Simulation summary

Q: What does our DFT code (r2SCAN) give for SnO grown at 500 °C (anion share 0) with Na at a doping level of 10^16 cm⁻³ (remark: in holes, at the solubility limit)?
A: The log10 of the doping limit per cm³ is 19.79.

Task: estimate the a learned potential, on slabs that it relaxed and DFT didn't result for CaLu2CF4 (space group #166).
Answer: mean surface energy of the equilibrium shape, from slabs that a learned potential relaxed and DFT didn't 0.65 J/m², share of the equilibrium shape on its main form of face, from slabs that a learned potential relaxed and DFT didn't 50 %, flatness of the equilibrium shape, from slabs that a learned potential relaxed and DFT didn't 2.25, elongation of the equilibrium shape, from slabs that a learned potential relaxed and DFT didn't 1 and sphericity of the equilibrium shape, from slabs that a learned potential relaxed and DFT didn't 0.76

Q: What does r2SCAN+U, at the ground state's structure give for RbKGeF6 (space group #216)?
A: The estimated depth of Eu²⁺'s 5d level below the conduction band is -0.26 eV.

Task: estimate the r2SCAN result for Si: the Si(001) surface with 1 Al and 3 N added, structure 9f3c71.
Answer: energy from the start -5.10 eV

Q: What does our DFT code (r2SCAN) give for CuAlO2 with 50% CuGaO2, doped with 10^20.14 cm⁻³ Mg, grown at 950 °C with anion share 0.8 and copper share 1 and 10^−2 bar of hydrogen, annealed at 600 °C (remark: hydrogen from H2 or its compound with the anion, whichever gives it the lower chemical potential)?
A: The log10 of the holes per cm³ is 19.41 and the log10 of the compensating charge per cm³ is 14.07.

Task: estimate the PBEsol result for TiC/HfO2 (1.8 nm)/SiO2 (0.7 nm) gate stack with 3 vacancies in the oxygen plane, 4 vacancies in the contact plane and 3 N plus 1 O in the second plane.
Answer: work of separation 10.9 J/m²

Q: What does r2SCAN+rVV10 give for InCl (space group Cmcm)?
A: The energy of formation is -0.99 eV per atom.
Experiment gives InCl (cubic, P213) a formation enthalpy of -186.2 kJ/mol (298 K).

Task: estimate the r2SCAN+rVV10 result for ilmenite-type TiSnO3 (space group #148).
Answer: volume 15.2 Å³ per atom

Q: What does r2SCAN+rVV10 give for YAuTe (space group #216)?
A: The volume is 29.3 Å³ per atom.

Q: What does r2SCAN give for LiTmS2 (space group #123)?
A: The energy of formation is -2.06 eV per atom.

Task: estimate the r2SCAN result for KLaBe4N4 (space group #125).
Answer: density 3.57 g/cm³, energy above competing phases -42 meV/atom and cohesive energy 5.08 eV/atom

Q: What does r2SCAN+rVV10 give for the (0001) surface of Zr2Tl2N (space group P-3m1)?
A: The surface energy is 0.68 J/m².

Q: What does r2SCAN give for Al2V2Re2O15 (space group R-3m)?
A: The density is 3.78 g/cm³, the energy above competing phases is -1 meV/atom and the cohesive energy is 5.89 eV/atom.

Task: estimate the r2SCAN+U result for CoInO3 (space group #11).
Answer: computed least direct gap 2.43 eV

Q: What does r2SCAN give for Hf2PON (space group #156)?
A: The bulk modulus is 192 GPa.

Q: What does r2SCAN give for Sr3Be4N4Te (space group #140)?
A: The net moment is 0.00 μB per atom.

Q: What does PBEsol give for Cs3Cd2Cl2F5 (space group #139)?
A: The density is 4.91 g/cm³.

Q: What does our DFT code (LDA) give for the La/H/2-layer AlP/GaP(110) heterostructure?
A: The electron barrier is 1.28 eV, the log10 of the density of mid-gap states is 13.58 per eV and cm² and the work of separation is 2.27 J/m².

Q: What does our DFT code (r2SCAN) give for silicon containing 10^19.4 gallium atoms per cm³, grown in a 10^−1.5 bar hydrogen atmosphere at 1200 °C and then heat-treated at 650 °C?
A: The log10 of the holes per cm³ is 19.40, the acceptor level is 0.0398 eV, the log10 of the solubility per cm³ is 20.51 and the supersaturation is -0.502 eV.

Q: What does GW (G₀W₀@r2SCAN) give for InAlO3 (space group #194) (start: r²SCAN)?
A: The computed band gap is 4.75 eV.

Q: What does r2SCAN broken-symmetry total energies give for NV⁻ in diamond with back Si at (+0.1, +0.1, 0)% strain, 0.65% ¹³C and 6% ²⁹Si?
A: The zero-spin state above the triplet is 0.25 eV.

Task: estimate the DFT code (PBEsol) result for Al2O3: α-Al2O3 with 1 Mg and 2 H added, and 1 Al removed, in charge state +1, structure c7c1ae.
Answer: energy from the start -0.71 eV

Task: estimate the DFT code (PBEsol) result for HfO2: monoclinic HfO2 with 2 N and 1 O added, structure 61abc1.
Answer: energy from the start -4.07 eV

Task: estimate the HSE06, with the vacuum from r2SCAN result for 2H-SiC(10-10).
Answer: ionisation energy by HSE06 6.13 eV and electron affinity by HSE06 2.97 eV
In the lab, SiC (cubic, F-43m) shows an ionisation energy of 7 eV (photoemission threshold). In the lab, SiC (phase not stated) shows an electron affinity of 4 eV.

Task: estimate the r2SCAN result for Pd3Te2 (space group #155).
Answer: energy of formation -0.40 eV per atom

Q: What does VASP (PBEsol with hybrid band edges) give for (Mg, O)-codoped GaSb (10^20.4 and 10^15 cm⁻³, respectively) grown at 475 °C and an anion share of 0.9?
A: The log10 of the holes per cm³ is 19.75, the log10 of the compensating charge per cm³ is 19.82 and the supersaturation is 1.36 eV.

Task: estimate the VASP (PBEsol with hybrid band edges) result for GaAs, doped with 10^18.3 cm⁻³ Zn, grown at 720 °C with anion share 0.9 and 10^−1 bar of hydrogen, annealed at 550 °C.
Answer: log10 of the holes per cm³ 18.29, acceptor level 0.0223 eV, log10 of the solubility per cm³ 19.91 and supersaturation -0.649 eV

Task: estimate the r2SCAN+rVV10 result for LiSnBr3 (space group #161).
Answer: hole self-trapping energy 0.57 eV and depth of the self-trapped hole's level 1.47 eV

Q: What does RPBE energies in a Boltzmann average over cells with 0 to 3 CO give for Pt3Sn/Ru/Pt(111) at −2% strain, 150 °C?
A: The CO coverage is 0.00 ML.

Task: estimate the r2SCAN result for δ-AlO(OH) (space group #31).
Answer: energy of formation -2.47 eV per atom
Experimentally, AlO(OH) (boehmite, Cmcm) has a formation enthalpy of -990.4 kJ/mol (298.15 K).

Task: estimate the PET-MAD (on structures that it relaxed, not DFT) result for DyCo2RuB2(010) (space group #65).
Answer: barrier to splitting gaseous N2 by a learned potential, which relaxed the structures 0.74 eV and barrier to splitting adsorbed N2 by a learned potential, which relaxed the structures 2.13 eV

Task: estimate the VASP (LDA) result for thallium ejected from its lattice site in GaAs under an applied strain of +1.5%.
Answer: least electron energy that displaces 633 keV, energy of the Frenkel pair 4.97 eV, barrier against return 0.160 eV and pair's relaxation volume -0.589 Å³